{"formula": "SnPtS4", "sg": "P2/m", "case": "sheet, 1 layer", "xc": "rev-vdW-DF2", "formation energy from the elements [eV atom⁻¹]": -0.4}
{"formula": "Al6TeSe3S2", "case": "sheet", "xc": "DFT (PBEsol)", "average nearest-neighbor distance ⟨d_NN⟩ [Å]": 2.413, "thickness d from the bottommost to the topmost atom [Å]": 4.998, "cell parameter a [Å]": 6.433, "mean separation ⟨d⟩ between aluminum and its 4 closest neighbors [Å]": 2.475}
{"formula": "InGa2P3", "sg": "Cmc21", "case": "(110) surface, 11.7 Å film", "xc": "DFT (PBE)", "calculated band gap E_g [eV]": 1.5}
{"formula": "SnGeSi6O16", "sg": "C2/m", "xc": "SevenNet-0+D3(BJ) (machine-learned potential)", "formation energy from the elements [eV atom⁻¹]": -2.5}
{"formula": "Ti", "case": "(10-10) film, ca. 14 Å thick, outermost titanium exchanged for niobium", "xc": "DFT (PBEsol)", "net magnetization [Bohr magnetons per atom]": 0.0}
{"formula": "FeB-type YNi", "case": "(001) slab, slab thickness = 10.8 Å", "xc": "DFT (PBE)", "work function [eV]": 3.1}
{"formula": "Be3Ni", "sg": "I4/mmm", "case": "neutral H in an interstitial position, 36-atom simulation cell", "xc": "DFT (PBEsol)", "average DOS within approximately ±0.4 eV of the Fermi level [states/eV per atom]": 0.240}
{"formula": "GaAl2N3", "sg": "Cm", "case": "Hg substituting for Al (site 4 of 4), 1 in 12", "xc": "DFT (PBEsol)", "cell parameter a [Å]": 11.61, "lattice parameter b [Å]": 3.158, "c-axis length [Å]": 7.510, "average bond length at the dopant site (4 nearest neighbors) [Å]": 2.204, "ΔV_atom/V_atom [%]": 2.849}
{"formula": "WMo2S3Se3", "sg": "Cm", "case": "sheet, layer count 1", "xc": "r²SCAN+D3(BJ)", "formation energy from the elements [eV atom⁻¹]": -0.8}
{"formula": "cubic Mg2Sn", "case": "(111) slab, slab thickness = 3.9 Å", "xc": "DFT (PBEsol)", "calculated band gap E_g [eV]": 0.4, "experiment": "bulk Mg2Sn (antifluorite, Fm-3m): band gap 0.21 eV (298 K)"}
{"formula": "NaFeAs", "sg": "P4/nmm", "xc": "DFT-LDA", "average DOS within approximately ±0.2 eV of the Fermi level [states/eV per atom]": 0.501}
{"formula": "FeNi4", "sg": "C2/m", "case": "(100) slab, slab thickness = 7.2 Å", "xc": "optB88-vdW", "net magnetization [Bohr magnetons per atom]": 1.1}
{"formula": "ordered Mg0.25Cd0.5Zn0.25S", "sg": "Pm", "case": "neutral Mg-site vacancy, 32-atom supercell at -1.2% equibiaxial strain in (001) ({10-10} in the parent's Miller-Bravais indices), pure elements as reservoirs", "xc": "DFT (PBEsol)", "formation energy E_f [eV]": 5.6}
{"formula": "ordered Sc0.75Al0.25N", "sg": "C2/m", "case": "neutral Sc-site vacancy (site 2 of 2), supercell size: 32 atoms, reference: pure elements", "xc": "DFT (PBE)", "formation energy E_f [eV]": 8.6}
{"formula": "ordered Ge0.1Si0.9", "sg": "R3m", "case": "Al at the Si position (site 4 of 9), 1/36 substitution", "xc": "DFT (PBEsol)", "cell parameter a [Å]": 3.862, "c-axis length [Å]": 47.42, "average bond length at the dopant site (4 nearest neighbors) [Å]": 2.425, "ΔV_atom/V_atom [%]": 0.644}
{"formula": "Pt3S2Se4", "sg": "P3m1", "xc": "optB88-vdW", "average DOS within approximately ±0.4 eV of the Fermi level [states/eV per atom]": 0.207}